2H-MoS2 (P6_3/mmc), substitutional N impurity at the S site
functional: DD-RSH-CAM
remark: this method missed its lab check
highest stable charge state: 0.00 e
lowest stable charge state: -1 e

diamond (C), substitutional Ba impurity
functional: DD-RSH-CAM
highest stable charge state: 2 e
lowest stable charge state: -2 e

cristobalite-like GeSe2 (I-42d), H interstitial
functional: r2SCAN+rVV10 with HSE06 band edges
remark: not checked against measurements
highest stable charge state: 1 e
lowest stable charge state: -1 e

monoclinic ZrO2 (P21/c), interstitial Zn
functional: DD-RSH-CAM
remark: a further charge may be stable; a lower state may be missing; this method missed its lab check
highest stable charge state: 2 e
lowest stable charge state: 0.00 e